* trigonal La3Al2GaO9 (P-3m1, trigonal), neutral Al-site vacancy, 45-atom supercell: GGA-PBE theoretical gap between filled and empty levels 0.000 eV
* Ga4Al4P5As3 (P1), neutral P-on-Al antisite (site 4 of 4), 32-atom cell: DFT-LDA theoretical gap between filled and empty levels 0.000 eV